Calculated properties

HfTa2AlC4 in P1, P1-ordered, unlike-pair fraction 50% by PET-MAD-S 1.6 (machine-learned potential) => formation energy -0.62 eV/atom
Mn2Au4Cu3 in C2/m by HSE06 => formation energy -0.22 eV/atom
Pd2AgCu2In in P-6m2 by optB88-vdW (remark: doubtful: it includes the strain energy of another functional's geometry) => formation energy -0.07 eV/atom
ordered Cd0.4Zn0.6Se in I-4m2 by PBEsol => formation energy -0.61 eV/atom
Ru2NiAl3 in P4/mmm by MACE-MPA-0 (machine-learned potential) => formation energy -0.69 eV/atom
Fe6CoAl in P4/mmm by LDA => formation energy -0.09 eV/atom
Cd2SnPbAs2Sb2 in P1 by AM05 (remark: doubtful: it includes the strain energy of another functional's geometry) => formation energy 0.01 eV/atom
ordered Ta0.5Nb0.5Pd2 in Cmmm by BEEF-vdW (remark: doubtful: it includes the strain energy of another functional's geometry) => formation energy -0.34 eV/atom
HfNbF6 in Fm-3m by SCAN (remark: doubtful: it includes the strain energy of another functional's geometry) => formation energy -3.19 eV/atom
CsKO2 in C2/c by PBEsol => formation energy -1.11 eV/atom
VTi3S4Te4 in P3m1 by rVV10 => formation energy -0.94 eV/atom
β-BiI by r2SCAN (remark: doubtful: it includes the strain energy of another functional's geometry) => formation energy -0.46 eV/atom; vs experimental value: formation enthalpy -13.33 kcal/mol (298 K)
La5Ag4Cd in P4/mmm by PET-OMAD-S (machine-learned potential) => formation energy -0.34 eV/atom
BeHg3STe3 in Pmm2 by HSE06 (remark: doubtful: it includes the strain energy of another functional's geometry) => formation energy -0.27 eV/atom
YCrB4 in Cmmm by revTPSS (remark: doubtful: it includes the strain energy of another functional's geometry) => formation energy -0.71 eV/atom
ordered W0.5Mo0.5Co in P4/mmm by rMS-RPBEl => formation energy 0.06 eV/atom
CsAuHgSe2 in Cmme by r2SCAN => formation energy -0.66 eV/atom
YC in F-43m by optB88-vdW => formation energy 0.27 eV/atom
VHg in Pm-3m by vdW-DF-cx (remark: not the ground state; doubtful: it includes the strain energy of another functional's geometry) => formation energy 0.28 eV/atom
Hf4TiSe8Te2 in P3m1 by rev-vdW-DF2 => formation energy -1.19 eV/atom
C2H12B2N2 in P2_1/c by PET-MAD-S 1.6+D3(BJ) (machine-learned potential) => formation energy -0.23 eV/atom
WNi3 in Pm-3n by PBEsol => formation energy -0.09 eV/atom
C18H10Cl2As2O4 in P2_1/c by r2SCAN+rVV10 (remark: doubtful: it includes the strain energy of another functional's geometry) => formation energy -0.14 eV/atom
ScPt2Ge in Cmcm by LDA (remark: doubtful: it includes the strain energy of another functional's geometry) => formation energy -1.00 eV/atom